formula  method  remark  surface reaction energy ΔE, each adsorbate in its own cell [eV]
*CH₃C → *CH₂C + *H over Rh(100)  optB88-vdW//rev-vdW-DF2  not checked against measurements  0.19